When a Zn atom (bonded to 4 O; 3.58 Å from the defect) (the higher in shift of 2 such) at interstitial H (charge +1; as a hydroxyl; nearest metals Ga at 2.3 Å, Zn at 2.6 Å, Zn at 2.9 Å, Zn at 3.6 Å and Zn at 3.6 Å) in reduced-density amorphous InGaZnO4 (ρ = 5.53 g cm⁻³) is calculated with r2SCAN (remark: not checked against measurements; a learned potential made the glass; includes a lasting rearrangement of the glass; without the cell's charged background, about 0.2 eV higher per unit of positive charge; with the core hole its sign may differ), the initial-state contribution to the Zn 1s binding energy shift from the average over Zn atoms in the defect-free film is -0.11 eV and the initial-state Zn 1s core-level shift (CLS) from the same atom's binding energy in the pristine structure is 0.04 eV.